DFT results

Formula, Space group, Case, Method, Remark, Result
AlCu2, P63/mmc, -, DFT-r2SCAN, -, volume 12.4 Å³/atom
WCaSr2O6, Pmmn, -, r2SCANh, -, "electronic permittivity 3.77; lowest optical vibration at Γ -168 cm⁻¹; highest vibration at Γ, with the longitudinal shift 890 cm⁻¹"
ZnAlON, Pca21, temperature: 300, DFT-HSE06, -, lattice thermal conductivity along c at 300 K by the Boltzmann equation in HSE06 32.36 W/(m K)
Pt2BiTe3, P-3m1, -, DFT-r2SCAN, -, volume 26.0 Å³/atom
YNaSe2, R-3m, -, DFT-r2SCAN, -, energy of formation -2.00 eV/atom
(0001) GaTi4C2 surface, P63/mmc, -, r2SCAN+rVV10, -, work function 4.82 eV
ErZn2, Imma, -, DFT-r2SCAN, -, phonon-limited resistivity at 300 K along the best direction in r2SCAN 21.82 μΩ cm
orthorhombic ZnSiN2, Pna21, (320) surface, DFT-r2SCAN, may be polar, surface energy 2.36 J/m2
AlCrO3, R-3, -, DFT-HSE06, -, calculated least direct gap 5.37 eV
(112) NiCoSi4 surface, P4/mmm, no spin, DFT-r2SCAN, -, surface energy 1.75 J/m2
LuPt2B, P6222, -, DFT-r2SCAN, -, volume 15.8 Å³/atom
Ag4Cd3Sn2Se9, P1, no spin, r2SCAN+rVV10, -, energy of formation -0.39 eV/atom
Ga2Ca2SeS4, P-3m1, "temperature: 300, mass of: Se, mass: 32.1", "Boltzmann equation in r2SCAN+rVV10, with Se's mass set to 32.1", -, "share of the lattice thermal conductivity that is tunnelling between modes at 300 K by the Boltzmann equation in r2SCAN, with one element's mass changed 2.48 %; share of the heat-carrying phonons' scattering that is by four-phonon collisions at 300 K by the Boltzmann equation in r2SCAN, with one element's mass changed 7.2 %; free path beyond which half of the heat is carried at 300 K by the Boltzmann equation in r2SCAN, with one element's mass changed 37.3 nm; lattice thermal conductivity along a at 300 K by the Boltzmann equation in r2SCAN, with one element's mass changed 11.13 W/(m K); lattice thermal conductivity along b at 300 K by the Boltzmann equation in r2SCAN, with one element's mass changed 11.13 W/(m K); lattice thermal conductivity along c at 300 K by the Boltzmann equation in r2SCAN, with one element's mass changed 1.76 W/(m K)"
(11-1) Zn2Na3SbO6 surface, C2/m, -, DFT-r2SCAN, -, surface energy 0.91 J/m2
NiSc4Ge8, Pmm2, -, linear response in r2SCAN, -, electron-phonon coupling λ 0.37
V2Mg2BaO8, I41/acd, -, r2SCAN+U, -, bulk modulus 93 GPa
Ni2Ba2I, P-6m2, -, DFT-r2SCAN, the magnetic order is undecided, net moment 0.12 μB/atom
Sr2Mg2Cd15, R-3m, (11-20) surface, DFT-r2SCAN, -, surface energy 0.69 J/m2
A15 V3Si, Pm-3n, (100) surface, DFT-r2SCAN, -, surface energy 2.51 J/m2
AlCu2BSe4, I-4, -, strained cells' stresses (r2SCAN), -, "longitudinal modulus, as AMSET was given it 136 GPa"
ZnBa2Se3, Pnma, -, "strained cells' levels (r2SCAN, without spin-orbit coupling)", -, electrons' deformation potential 2.7 eV
Hf2S, P63/mmc, -, DFT-r2SCAN, -, volume 19.4 Å³/atom
Ga6Fe6Ca, Immm, -, DFT-r2SCAN, -, energy of formation -0.20 eV/atom
W2AgTmO8, C2/m, -, DFT-r2SCAN, -, energy of formation -2.49 eV/atom